Computed values

Task: estimate the PBE+D3(BJ) result for ZnSnO2 (P4mm) (at 1 GPa).
Answer: change in volume -4.103 %